Within optB88-vdW on rev-vdW-DF2 geometries, an ordered monolayer of the carboxylic acid C19H38O2 (R-COOH → RCOO* + ½ H2, R = octadecyl) on clean TiN(100) surface (coverage 3.2 molecules nm⁻², 2 per surface cell) (remark: not checked against measurements; noisy by about 0.05 eV) is found to have a φ (uncoated substrate) of 3.19 eV.
Within ωB97M-V/C-PCM//B3LYP-D4, the cleavage of the silicon–bromine bond by aqueous F⁻ on a halogen-etched silicon surface modeled as a Si(SiH<sub>3</sub>)<sub>3</sub>–Br cluster (extra explicit waters: 3, etchant: 1 M, mechanism: associative) (remark: this method missed its lab check; rough, as its top isn't a saddle) is found to have a ΔG‡(25 °C, largest rise from reactants or any earlier minimum) of 41.7 kJ mol⁻¹ and a log10 of the reaction rate per bond in 1/s from the Eyring equation at 25 °C with 1 M etchant of 5.5.
Within PBEsol, the polar Pca2₁ phase of Hf<sub>0.5</sub>Zr<sub>0.5</sub>O<sub>2</sub> with 12.5 cat.% Ti (uniform cation-plane-crossing switching path through Pbcm (oxygen crosses), (001) film, ε<sub>biax</sub> = +2%, one quasirandom Hf<sub>14</sub>Zr<sub>14</sub>Ti<sub>4</sub>O<sub>64</sub> cell) (remark: the same calculation in r2SCAN+rVV10 missed its lab check; real films switch at far lower fields) is found to have an intrinsic coercive field for forward switching, from the steepest slope of the energy path of 14.3 MV/cm and an intrinsic coercive field from the maximum slope of the switching path, backward of 14.2 MV/cm.
Within RPBE//r2SCAN+rVV10, the reaction OH* + H2O2 → OOH* + H2O (surface group's replacement) on hydroxylated α-Al<sub>2</sub>O<sub>3</sub>(0001) surface with 15.3 nm⁻² of bridging OH (cell area 1.37 nm²) (remark: not checked against measurements; the product isn't quite the equation's) is found to have a reaction energy from separated reactants to separated products of 1.52 eV, a relative energy of the adsorbed product state before desorption (separated reactants = 0) of 1.21 eV and a desorption energy of the gas-phase product of 0.30 eV.